Simulation summary

Compound; Space group; System; Method; Remark; Si–O–Si valence angle [deg]
Si-I; -; O_i-N_Si pair, charge +1, Cs symmetry, atom: the defect's O, with 2 Si as neighbours; r2SCAN meta-GGA; -; 154
Si2N2O; Cmc21; N on O's site next to O on N's site, charge -2, C1 symmetry, atom: the defect's O, with 2 Si as neighbours; r2SCAN meta-GGA; the structure may be metastable in r2SCAN; 95
beta-Si3N4; P63/m; O on N's site next to a vacancy of N, charge 0, C1 but nearly Cs symmetry, atom: the defect's O, with 2 Si as neighbours; r2SCAN meta-GGA; -; 124